Ba6ScCr(BO3)6 in R-3 by HSE06 hybrid DFT -> calculated bandgap energy 5.38 eV
Hf5ZrN5 in C2/m, dilute Rh dopant by r2SCAN meta-GGA -> enthalpy of dissolution per Rh atom 1.97 eV, ΔH_sol(Rh) at saturation 3.57 eV, Rh impurity relaxation volume Ω_rel -2.2 Å3
LiZr2N3 in Cmcm by the study of doping limits (r2SCAN, against HSE06's band edges) -> n-type Fermi-level limit below E_C -0.97 eV
ordered Sc0.5Al0.5N in Pmc2_1 by r2SCAN meta-GGA -> density 3.42 g/cc, energy relative to competing phases 197 meV atom⁻¹, cohesion energy 6.01 eV per atom
Hf6Ni8Be15 in Fm-3m by r2SCAN meta-GGA -> magnetization M 0.00 Bohr magnetons per atom
ordered ZnSn0.5Si0.5N2 in Pmn2_1, Ga replacing Si by the study of a defect (r2SCAN, against HSE06's band edges) -> energy of formation of the defect with the Fermi energy at the gap centre, in the growth limit that favours it 1.03 eV
Ta36Al12BC11 in P2/m, no spin by r2SCAN meta-GGA -> density 13.04 g/cc, cohesion energy 7.50 eV per atom, N(E_F) 0.362 per eV per atom
TlZrTe2 in P-3m1, (0001) facet by r2SCAN meta-GGA -> r2SCAN-calculated hydrogen adsorption energy ΔE_H 0.52 eV
SrNi2(AsO4)2 in I41cd by r2SCAN+U -> max. atomic moment 1.70 Bohr magnetons, volume magnetization μ_0M 0.00 T, energy of the lowest non-ferromagnetic order relative to the ferromagnetic state -6 meV per magnetic atom
zircon-type ThGeO4, (100) facet, against: GaAs by G0W0@r2SCAN, with the vacuum from r2SCAN -> E_vac − E_VBM at the G0W0 level 8.95 eV, electron affinity χ at the G_0W_0 level 2.22 eV
ordered Ge0.125Si0.875 in P-43m, Li interstitial by a hydrogen-like model (on r2SCAN's band mass) (remark: a hydrogen-like estimate) -> depth of the donor charge transition level from the CBM 0.03 eV, depth of the defect's deepest level from the nearer band edge 0.03 eV
ScCd3 in P63/mmc, (10-10) surface by r2SCAN meta-GGA -> WF 4.15 eV
Y6Bi17MoO36 in P1 by r2SCAN meta-GGA -> shear modulus of elasticity 26 GPa, elastic modulus 67 GPa
TiAu2 in I4/mmm, no spin by r2SCAN meta-GGA -> density 14.55 g/cc, cohesion energy 4.27 eV per atom, N(E_F) 0.719 per eV per atom
Rh36IrSn23 in R3 by GGA-PBEsol -> shear modulus of elasticity 46 GPa, elastic modulus 126 GPa
Sr2ZnAl in Amm2 by r2SCAN meta-GGA -> V/N 32.4 Å³/atom